Calculated properties

Ga vacancy near the SiO2/GaN interface, polar faces, 1.2 Å into the GaN from interface 2, the N face, (000-1), of GaN against SiO2, at a site bonded to 4 N; HSE06 (remark: one site in one model; this method missed its lab check); isotropic N-14 hyperfine coupling of the atom with the most spin (charge state +2) 22.8 MHz